PBEsol predicts that Al4MnCu (space group P4/mmm) has a density of 4.648 g/cm³, a mean distance to the nearest neighbour of 2.550 Å, a lattice constant a of 3.156 Å, a lattice constant c of 8.121 Å and a mean distance from the Al site to its first shell of neighbours of 2.772 Å.
r2SCAN predicts that Ta2Ag (space group Fmmm) has a density of 14.69 g/cm³, a mean distance to the nearest neighbour of 2.806 Å, a lattice constant a of 3.530 Å, a lattice constant b of 4.362 Å, a lattice constant c of 13.80 Å and a mean distance from the Ag site to its 12 nearest neighbours of 2.975 Å.
HSE06+D3 gives Sn4TiS4Se6 (space group P3m1) a density of 5.064 g/cm³, a mean distance to the nearest neighbour of 2.599 Å, a lattice constant a of 3.700 Å, a lattice constant c of 31.11 Å and a mean distance from the Ti site to its 6 nearest neighbours of 2.532 Å.
r2SCAN predicts that In4AgAl3 (space group P4/mmm) has a density of 6.434 g/cm³, a mean distance to the nearest neighbour of 3.057 Å, a lattice constant a of 3.162 Å, a lattice constant c of 16.73 Å and a mean distance from the In site to its 12 nearest neighbours of 3.095 Å.
PBEsol predicts that RuPt4Zn (space group P4/mmm) has a density of 18.24 g/cm³, a mean distance to the nearest neighbour of 2.664 Å, a lattice constant a of 2.753 Å, a lattice constant c of 11.37 Å and a mean distance from the Ru site to its 12 nearest neighbours of 2.705 Å.
r2SCAN predicts that Ag5SbO4Se (space group P4/nmm) has a density of 7.011 g/cm³, a mean distance to the nearest neighbour of 2.170 Å, a lattice constant a of 7.240 Å, a lattice constant c of 7.265 Å and a mean distance from the Sb site to its 4 nearest neighbours of 1.894 Å.
r2SCAN predicts that Rh3Ni2 (space group R-3m) has a density of 11.12 g/cm³, a mean distance to the nearest neighbour of 2.541 Å, a lattice constant a of 2.641 Å, a lattice constant c of 31.61 Å and a mean distance from the Ni site to its 12 nearest neighbours of 2.578 Å.
r2SCAN predicts that RbHgBr3 (space group Pm-3m) has a density of 5.033 g/cm³, a mean distance to the nearest neighbour of 3.020 Å, a lattice constant a of 5.577 Å and a mean distance from the Rb site to its 12 nearest neighbours of 3.944 Å.
HSE06 predicts that K2ScTlCl6 (space group R3) (R3 order with 30% unlike pairs) has a density of 2.794 g/cm³, a mean distance to the nearest neighbour of 2.695 Å, a lattice constant a of 7.607 Å and a lattice constant c of 38.44 Å.
r2SCAN predicts that RuPdSb (space group F-43m) has a density of 9.856 g/cm³, a mean distance to the nearest neighbour of 2.621 Å, a lattice constant a of 6.054 Å and a mean distance from the Sb site to its 8 nearest neighbours of 2.621 Å.
r2SCAN+rVV10 predicts that NiOBr (space group Pmmn) has a density of 5.353 g/cm³, a mean distance to the nearest neighbour of 2.072 Å, a lattice constant a of 3.184 Å, a lattice constant b of 3.733 Å, a lattice constant c of 8.069 Å and a mean distance from the Ni site to its 4 nearest neighbours of 1.959 Å.
r2SCAN gives Ca2LaAsO6 (space group P21/c) a density of 4.972 g/cm³, a mean distance to the nearest neighbour of 2.003 Å, a lattice constant a of 5.551 Å, a lattice constant b of 5.834 Å, a lattice constant c of 9.754 Å and a β of the conventional cell of 124.4 °.
r2SCAN gives ScTiRu6B (space group P4/nmm) a density of 9.465 g/cm³, a mean distance to the nearest neighbour of 2.240 Å, a lattice constant a of 5.593 Å and a lattice constant c of 7.963 Å.
r2SCAN gives PuRh3 (space group Pm-3m) (+3% biaxial strain in the (110) plane) a density of 14.19 g/cm³, a mean distance to the nearest neighbour of 2.736 Å, a shortest distance from Pu to its first shell of neighbours of 2.736 Å, a longest distance from Pu to its first shell of neighbours of 2.891 Å and a strain normal to the (110) plane of -2.508 %.
r2SCAN gives Y4Ga5Ge (space group C2/m) a density of 5.936 g/cm³, a mean distance to the nearest neighbour of 2.790 Å, a lattice constant a of 7.279 Å, a lattice constant b of 8.950 Å, a lattice constant c of 7.280 Å and a β of the conventional cell of 113.6 °.
r2SCAN gives Ni6ZnCd (space group P-6m2) a density of 9.239 g/cm³, a mean distance to the nearest neighbour of 2.492 Å, a lattice constant a of 5.157 Å, a lattice constant c of 4.136 Å and a mean distance from the Cd site to its 12 nearest neighbours of 2.591 Å.